Calculated properties

1. ilmenite-type LiNbO3 [R-3], Se substituting for Nb, 1 in 8: DD-r2SCANH calculated gap between filled and empty levels 2.541 eV, net spin moment of the cell 1 μB, largest spin moment on one atom 0.166 μB
2. hafnium trisulfide (HfS3) [P21/m], I substituting for S (I_S) (site 3 of 3), sublattice concentration 1/24: vdW-DF3-opt2 calculated gap between filled and empty levels 0.000 eV
3. As2In3P [Cm]: PBEsol calculated gap between filled and empty levels 0.000 eV
4. Ge2Si4Sn [C2]: PBEsol calculated gap between filled and empty levels 0.000 eV
5. CrF2O8P2V [P-1]: r2SCAN calculated gap between filled and empty levels 0.230 eV
6. Ag2GeHgSSe3 [Cm], Bi substituting for Ge (Bi_Ge), sublattice concentration 1/4: PBEsol calculated gap between filled and empty levels 0.000 eV
7. Fe3Sn7 [Im-3m]: PBEsol calculated gap between filled and empty levels 0.000 eV
8. Al3As3Ga5P5 [P1], neutral Ga vacancy defect (Vac_Ga) (site 1 of 5), 32-atom host supercell: PBEsol (remark: doubtful: the moment doesn't fit the electron count, so bands are partly filled on this k-mesh) calculated gap between filled and empty levels 0.000 eV
9. Al3Ga4InSe8 [P3m1], Ge substituting for Al (Ge_Al) (site 1 of 3), sublattice concentration 1/12: rVV10 (remark: doubtful: the moment doesn't fit the electron count, so bands are partly filled on this k-mesh) calculated gap between filled and empty levels 0.000 eV
10. CdCsKSn [Amm2]: optPBE-vdW calculated gap between filled and empty levels 0.155 eV
11. BaCo2F6 [P-31m]: PBEsol calculated gap between filled and empty levels 0.325 eV
12. CNaNpO5 [Pmn21]: r2SCAN0 calculated gap between filled and empty levels 5.599 eV, largest spin moment on one atom 2.171 μB
13. half-Heusler GePtTi, Ir substituting for Ge (Ir_Ge), sublattice concentration 1/8: LDA calculated gap between filled and empty levels 0.000 eV
14. BaBi4Mg2Sr [I4mm], Pb substituting for Bi (Pb_Bi) (site 2 of 3), sublattice concentration 1/20: mBEEF (remark: doubtful: the moment doesn't fit the electron count, so bands are partly filled on this k-mesh) calculated gap between filled and empty levels 0.000 eV
15. Cs3IrO4 [I4/mmm], Ru substituting for Ir (Ru_Ir), sublattice concentration 1/4: HSE06 calculated gap between filled and empty levels 1.374 eV, net spin moment of the cell 7 μB, largest spin moment on one atom 0.975 μB
16. diamond (carbon), substitutional Ni dopant (Ni_C), sublattice concentration 1/54: HSE06 calculated gap between filled and empty levels 0.000 eV
17. lithium orthoniobate (Li3NbO4) [I-43m], N substituting for O (N_O) (next to 3 Li and 3 Nb), sublattice concentration 1/16: CAM-B3LYP calculated gap between filled and empty levels 5.380 eV, net spin moment of the cell 1 μB, largest spin moment on one atom 0.546 μB
18. Cd7S8Zn [Amm2], P substituting for S (P_S) (site 1 of 6), sublattice concentration 1/16: HSE06 calculated gap between filled and empty levels 0.000 eV
19. PbSr3Te4 [Pmmm], neutral interstitial H atom (H_i), 32-atom host supercell: PBEsol calculated gap between filled and empty levels 0.300 eV
20. Ta2Nb2As5P3 [Cm], neutral As vacancy (next to 2 Nb, 3 P and 1 Ta), 36-atom cell: HSE06 calculated gap between filled and empty levels 0.000 eV
21. Al2SSe2 [I41md], Cl substituting for S (Cl_S), sublattice concentration 1/6: PBEsol calculated gap between filled and empty levels 0.000 eV
22. BiHgPSr2 [P-1], As substituting for Bi (As_Bi), sublattice concentration 1/6: r2SCAN calculated gap between filled and empty levels 0.088 eV
23. BaRuSbO6 [P312], neutral Ba interstitial, 27-atom cell: HSE06 calculated gap between filled and empty levels 1.436 eV, net spin moment of the cell 7 μB, largest spin moment on one atom 2.101 μB
24. GeInTe3 [P-31m], Bi substituting for Te (Bi_Te), 5.56% Bi doping: r2SCAN+rVV10 calculated gap between filled and empty levels 0.000 eV
25. Cd5Hg2S6Se [Imm2], Ga substituting for Cd (Ga_Cd) (site 3 of 5), sublattice concentration 1/10: vdW-DF-cx calculated gap between filled and empty levels 0.000 eV
26. SrAu4Sn [F-43m], La substituting for Sr, 1 in 4: MS-B86bl calculated gap between filled and empty levels 0.000 eV
27. CdSe2Sn [P-1], neutral Sn vacancy defect (Vac_Sn) (site 2 of 2), 24-atom host supercell: HSE06 calculated gap between filled and empty levels 0.000 eV
28. GaN4Sc3 [Cmmm], Si substituting for N (Si_N) (next to 2 Ga and 4 Sc), 25% Si doping: LDA calculated gap between filled and empty levels 0.000 eV
29. BCrO4 [I-4]: HSE06 calculated gap between filled and empty levels 2.438 eV, largest spin moment on one atom 1.031 μB
30. CaPbSr [Pnma], Ga substituting for Pb (Ga_Pb), sublattice concentration 1/8: PBE0-1/3 (remark: doubtful: the moment doesn't fit the electron count, so bands are partly filled on this k-mesh) calculated gap between filled and empty levels 0.000 eV, net spin moment of the cell 0.750 μB, largest spin moment on one atom 0.239 μB
31. RbCdCrCl6 [P312], Mn substituting for Cr, 1 in 6: r2SCAN+rVV10 calculated gap between filled and empty levels 0.784 eV
32. magnesium boron nitride (Mg3BN3) [P4/mmm], neutral B vacancy defect (Vac_B), 56-atom host supercell: HSE06 calculated gap between filled and empty levels 0.000 eV, net spin moment of the cell 3 μB, largest spin moment on one atom 0.341 μB